DFT results

Compound  Symmetry  Theory  Remark  Theoretical band gap [eV]
monoclinic Sc5MoN6  C2/m  HSE  -  0.23
rhombohedral MgIn2SnO6  R3  HSE  -  3.45
monoclinic Li2Cu4S3  C2/m  HSE  -  0.95
orthorhombic TbTeI  Pmmn  HSE  4f levels left out  2.00
orthorhombic Ca2Zn2Sn3  Cmcm  r²SCAN  -  0.00
tetragonal CaLaY2Ru  P4/mmm  r²SCAN  -  0.00
triclinic C6H12FeN8O8  P-1  HSE  -  2.89
rhombohedral FrOsF6  R-3m  HSE  -  3.83